DFT results

PW91 predicts that Sn₂Ag [Fm3̄m, #225] has a mean atomic volume of 26.3 Å³ per atom.
GGA-PBEsol gives Ca3PCl3 [Pm-3m] (+3% biaxial strain in the (001) plane) a total energy per atom referenced to zero strain of 13.86 meV atom⁻¹ and a half-trace of the in-plane stress tensor (compression negative) of 2.825 GPa.